DFT results

rev-vdW-DF2 gives a parallel bilayer of CdBr2 on InSe midway between AbbA BcA and AbbA CaB stacking (sites lettered from the bottom, anions in capitals, strained to a common lattice) (remark: not checked against measurements; sensitive to the choice of valence shells) a stacking energy relative to AbbA BcA of 15.33 meV per unit cell and a vertical separation between the closest atomic planes of neighboring layers of 3.240 Å. r2SCAN+rVV10 gives a loss peak (mostly the antisymmetric N-H stretch of weakly hydrogen-bonded NH2 bonded to Si) in the infrared difference spectrum (after less before, reacting groups only, field normal to the surface, 20 cm-1 line width) of the step N-H* + SiMe3(NMe2) → N-SiMe3* + HNMe2 on α-cristobalite SiO2(101) with 4.9 NH2 per nm² (1.6 nm² cell) (remark: not checked against measurements; one of several forms of this termination; the product may have lower forms) a per-cell reduction in infrared intensity IIR, from peak height as a single-line equivalent of 6.2 km/mol. r2SCAN+rVV10 predicts that the band of the skeletal bend at C bonded to As and three C (mixed with the C-C stretch of CH3 bonded to C; rock of CH3 bonded to C; the highest in wavenumber of 3 such; 2 modes per cell) at the reacting site after the step AsH2C(CH3)3(g) → AsHC(CH3)3* + H* (at two bonded surface atoms (bare Al and bare As)) on clean AlAs(110) (1.4 nm² cell) (remark: the product may have lower forms) has an intensity-weighted centroid of the harmonic frequencies of 1231 1/cm. transition-state theory on ωB97M-V//r2SCAN+rVV10 gives the reaction [C5H7O2]* + Ti(NMe2)4 → NMe2* + [C5H7O2]Ti(NMe2)3 (Ti(NMe2)4 = tetrakis(dimethylamido)titanium) at a full inhibitor layer of acetylacetone (enol) (bound by Hacac + NH2* → C5H7O2* + NH3; 3.4 per nm²), less one molecule per cell, on amorphous Si3N4 with 4.3 NH2 and 4.3 NH per nm² (1.16 nm² cell, gas at 10 Pa) (remark: not checked against measurements; from a constrained structure, not a true saddle; its edge-sharing tetrahedra may be unusually reactive; one patch of a glass that a learned potential made; the final products' energy is unknown; the slab has a lower form; with estimated vibrations) a log10(r_net / s⁻¹) per site at 150 °C, competing reactions neglected of -42.4, a log10(r_net / s⁻¹) per site at 250 °C, competing reactions neglected of -35.1 and a log10(r_net / s⁻¹) per site at 350 °C, competing reactions neglected of -30.1. r2SCAN-D4/SMD//B3LYP-D4 with no outer waters and a literature proton hydration energy gives the aqueous equilibrium [CeF5]²⁻ + H2O ⇌ [CeF5(OH)]³⁻ + H⁺ (remark: the same calculation in ωB97M-V/SMD missed its lab check; the method's mean absolute error on like measurements is 4.0 log units; Ce's f orbital was held fixed, which can move it by several kJ/mol) a −log₁₀ Ka (T = 25 °C) of 19.2. transition-state theory on optB88-vdW//r2SCAN+rVV10 predicts that MoCl5 adsorbed on a full inhibitor layer of benzaldehyde (bound by benzaldehyde → C7H5O* + ½ H2; 2.0 per nm²), less one molecule per cell, on bare W(110) (1.48 nm² cell) (remark: not checked against measurements; with estimated vibrations) has an Ea(molecular desorption, 400 °C) in the Arrhenius rate law of 6.00 eV, a log10(k_des/s⁻¹) for molecular desorption at 250 °C of -39.1, a log10(k_des/s⁻¹) for molecular desorption at 400 °C of -26.2 and a log10(k_des/s⁻¹) for molecular desorption at 550 °C of -18.1. ωB97M-V/C-PCM//B3LYP-D4 predicts that Si–Si scission by aqueous NH4⁺/HF2⁻ in SiH2(SiH3)-SiH3 (Si cluster model) (3 further explicit waters, etchant at 1 mol/L, its parts already together, associative path) (remark: this method missed its lab check) has a reactant-complex free energy at 25 °C, referenced to the free reactants of 36.2 kJ mol⁻¹, a ΔG‡(TS1) relative to separated reactants (Si–F formation + 2 H transfers, 25 °C) of 83.6 kJ mol⁻¹, a relative Gibbs energy of the intermediate adduct (25 °C, separated reactants taken as zero) of 73.6 kJ mol⁻¹, a ΔG(TS2) vs. separated reactants (Si-Si breaks, H transfer, 25 °C) of 105.1 kJ mol⁻¹ and a Gibbs free energy change from the separated reactants to the product complex at 25 °C of -55.1 kJ mol⁻¹. B2GP-PLYP-D3(BJ)//ωB97X-D3(BJ) predicts that the electron-induced loss of a singly charged chlorine cation from gas-phase MgHCl leaving neutral MgH and 2 free electrons (remark: not checked against measurements) has a thermochemical threshold Eth(0 K) of 17.71 eV. ωB97X-D3(BJ) predicts that gaseous [(CuF)2]⁺ (doublet, cation of: copper monofluoride dimer) has a r(Cu-Cu) of 3.753 Å and a shortest Cu–F distance of 1.696 Å. PBE0-D3(BJ)//ωB97X-D3(BJ) gives the RuI⁻ + CO⁺ ion-pair channel of gas-phase RuI(CO) under electron impact (remark: not checked against measurements; a ground state's spin is unsure) a thermochemical threshold Eth(0 K) of 14.47 eV. r2SCAN+rVV10 predicts that the reaction SiH4(g) → SiH3* + H* (dissociative adsorption) at two neighbouring top atoms (bare C and bare C) on otherwise H-covered 4H-SiC(000-1) (0.98 nm² cell) (remark: this method missed its lab check on barriers; a spin crossing wasn't calculated; its electronic state is in doubt) has an activation barrier relative to the adsorbed state of 0.27 eV, an apparent activation energy (TS relative to the separated reactants) of 0.01 eV, a reverse activation energy of 4.33 eV and an Ea,overall (largest energy increase from any state to a later one) of 0.27 eV. transition-state theory on PBE0-D3(BJ) predicts that the gas-phase reaction Ti(C5Me5)(NMe2)3 → Ti(C5Me5)H(NMe2)2 + MeN=CH2 (remark: not checked against measurements) has a log10 of the first-order rate coefficient at the high-pressure limit, in s⁻¹, at 200 °C of -10.6, a log10 of the first-order rate coefficient at the high-pressure limit, in s⁻¹, at 300 °C of -6.6 and a log10 of the first-order rate coefficient at the high-pressure limit, in s⁻¹, at 400 °C of -3.7. r2SCAN meta-GGA gives an In atom (bonded to 5 O and 1 H; to 6 O without the defect; 1.94 Å from the defect) at an O vacancy holding one H (charge +1; as H on metal; the missing O was bonded to 3 In and 1 Zn; nearest metals Zn at 2.0 Å, In at 2.2 Å, In at 2.5 Å, In at 2.5 Å and In at 3.6 Å) in a-InGaZnO (In:Ga:Zn = 3:1:2) (remark: such values missed their lab check, which had only other elements; a learned potential made the glass) a ¹¹⁵In NMR quadrupolar coupling parameter C_Q of -139 MHz and a quadrupole asymmetry parameter η of 0.64. RPBE//rev-vdW-DF2 gives AlCl2F on the Al/Ni-terminated (110) surface of NiAl (remark: the same calculation in rev-vdW-DF2 missed its lab check on binding energies) an adsorption free energy in the harmonic approximation at 200 °C and 10 Pa of 0.36 eV, an adsorption free energy in the harmonic approximation at 300 °C and 10 Pa of 0.62 eV and an adsorption free energy in the harmonic approximation at 400 °C and 10 Pa of 0.87 eV. r2SCAN+rVV10 predicts that a surface Si atom (bonded to Si and 2 Ge, and to O of the adsorbate; level with the adsorbate-free surface's top heavy atom) beside reacted acetylacetone (enol) (turned into C5H9O2 (with H from the slab, on Si)) on hydrogen-passivated Si0.5Ge0.5(100)-2×1 surface (one H on each dimer atom) (coverage 0.82 per nm²) (remark: one random arrangement of the alloy; other products may be lower) has a Si-Si bond distance of 2.37 Å, a shortest Si–Ge bond length of 2.40 Å, a largest bonded Si–Ge distance of 2.44 Å and a Si–O bond length to the adsorbate of 1.66 Å. B3LYP-D4/C-PCM with no outer waters predicts that the aqueous [Cr(C6H5O7)(H2O)3] complex (octahedral, quartet, ligand bound by 1 alcohol O and 2 carboxyl O, protonated at carboxyl O; ligand, in any protonation state: citrate) has a highest harmonic vibrational frequency of 3809 1/cm. HSE06-D3(BJ)//r2SCAN+rVV10 predicts that the reaction La* + 3 F* + Hhfac(g) → La vacancy + LaF2(hfac)(g) + HF(g) at a top La atom (originally bonded to 9 F) on (0001) LaF3 (1.33 nm² cell) (remark: r2SCAN+rVV10 missed its lab check on which materials etch) has an overall reaction energy per atom removed of 5.30 eV. rev-vdW-DF2 gives the Al/Sc-terminated Al3Sc(111) surface with adsorbed Al(N(CH3)2)2Br (remark: this method missed its lab check on binding energies) an adsorption free energy in the harmonic approximation at 200 °C and 10 Pa of -0.59 eV, an adsorption free energy in the harmonic approximation at 300 °C and 10 Pa of -0.27 eV and an adsorption free energy in the harmonic approximation at 400 °C and 10 Pa of 0.04 eV. r2SCAN meta-GGA predicts that O-deficient site (V_O) with 2 H added, close to the a-Al2O3/a-InGaZn4O7 interface (0.4 Å into the amorphous Al2O3 from interface 2) (remark: one site in one model; shallow levels aren't counted; the passivant doesn't stay bonded at the defect; a nearby site is lower; a lower state of another sort isn't counted; includes a wider rearrangement of the stack) has a most stable charge state over the full EF range of the a-InGaZn4O7 bandgap of 4 e. RPBE//rev-vdW-DF2 gives the reaction Al(CH3)ClF* → Al(CH3)F* + Cl* on Al/Ir-terminated IrAl(110) (remark: this method puts whole depositions too far uphill) a surface reaction energy ΔE, each adsorbate in its own cell of 0.09 eV. r2SCAN meta-GGA gives an O atom (bonded to 1 In and 2 Ga; 3.28 Å from the defect) at an O vacancy (charge +2; the missing O was bonded to 2 In and 2 Zn; nearest metals In at 2.0 Å, Zn at 2.5 Å, In at 2.6 Å, Zn at 3.1 Å and Zn at 3.3 Å) in amorphous InGaZnO4 of low density (5.53 g/cm³) (remark: not checked against measurements; a learned potential made the glass; includes a lasting rearrangement of the glass; without the cell's charged background, about 0.2 eV higher per unit of positive charge; with the core hole its sign may differ) an initial-state oxygen 1s core-electron binding energy minus its mean value in the film without defects of 0.36 eV and a defect-induced initial-state shift in the O 1s binding energy of the same atom of -0.16 eV. r2SCAN on PBEsol geometries gives randomly distributed Zr vacancies in zirconium nitride (Fm-3m, cubic) (2.9 per 100 lattice sites, or 6% of the Zr sites) an approx. Zr share of PDOS(EF) of 82 % and an approx. N share of PDOS(EF) of 18 %. r2SCAN meta-GGA gives W substituting for Rh at the Σ5 (310)[001] symmetric tilt grain boundary in RhAl with the CsCl structure (substituting for Rh 2.1 Å from the boundary plane, one solute atom per 0.84 nm²) (remark: not checked against measurements) a segregation energy E_seg (zero: solute substituting in bulk RhAl, negative: bound) of 0.20 eV. RPBE//rev-vdW-DF2 gives bond scission in adsorbed Si3H8 yielding SiH3SiH2SiH2* + H* on the Si/Ti-terminated (131) plane of the C54 polymorph of TiSi2 (Miller indices for a < b < c) (remark: it probably has a faster way to split) an ETS − EIS, with the adsorbed reactant as initial state of 0.11 eV and an Ea,app (from the gas-phase reactant) of -0.56 eV.